With GGA-PBE, we obtain for tetragonal BeAu2 intermetallic (I4/mmm, No. 139) a unit-cell parameter a of 2.906 Å, a lattice constant c of 10.39 Å, a ρ of 15.25 g/cm³ and a mean nearest-neighbour (NN) spacing of 2.525 Å.
Calculations on orthorhombic Ga3AsSb2 (Imm2, No. 44) (+2.4% biaxial strain in the (001) plane) with GGA-PBEsol yield an E_strained − E_unstrained of 7.736 meV/atom and a mean in-plane stress σ∥ (positive = tensile) of 1.967 GPa.
With PET-OMAD-S (machine-learned potential), we obtain for Na2LiF3 (P-3m1) (-1% biaxial strain in the (0001) plane) a volume of 10.8 Å3/atom.
Calculations on rhombohedral Eu2GaAl3 intermetallic (R-3m, No. 166) (-1.5% biaxial strain in the (0001) plane) with GGA-PBEsol yield a highest spin moment of any atom of 6.523 Bohr magnetons, an E_strained − E_unstrained of 4.494 meV/atom and a mean in-plane stress σ∥ (positive = tensile) of -2.242 GPa.
With PBE0@PBE, we obtain for SnGeN2 (Ima2) (-0.5% biaxial strain in the (001) plane) a calculated band gap of 1.91 eV.
Calculations on monoclinic Zn2Sn2P3As (C2, No. 5) with GGA-PBE yield a mh* (harmonic average over directions) of 0.111 mₑ.
With vdW-DF-cx, we obtain for monoclinic gold indium manganese oxide (AuInMn3O8) (Cm, No. 8) a net spin moment of 0.68 μB per atom.
Calculations on orthorhombic Ag5PdSn2 intermetallic (Pmm2, No. 25) with DFT-LDA yield a volume of 17.1 Å3/atom.
With GGA-PBE, we obtain for RhCo2 (P-6m2) (-1% uniaxial strain along [0001]) a unit-cell parameter a of 2.620 Å, a lattice constant c of 24.57 Å, a ρ of 10.04 g/cm³, a mean nearest-neighbour (NN) spacing of 2.504 Å, a shortest Rh–X distance (X in the first shell) of 2.586 Å and a longest center-to-vertex distance in the Rh coordination polyhedron of 2.620 Å.
With revPBE, we obtain for Au (Fm-3m) a K0 of 127 GPa. Experiment gives it a bulk modulus of 169 GPa (polycrystal, hard-drawn).
With SevenNet-0 (machine-learned potential), we obtain for cubic SrVO3 (Pm-3m) (+2.4% biaxial strain in the (110) plane) an E_strained − E_unstrained of 7.502 meV/atom and a mean in-plane stress σ∥ (positive = tensile) of 4.365 GPa.
Calculations on hexagonal boron phosphide (BP) (P-6m2, No. 187) (-1% biaxial strain in the (0001) plane) with DFT-LDA yield an E_strained − E_unstrained of 5.649 meV/atom and a mean in-plane stress σ∥ (positive = tensile) of -5.820 GPa.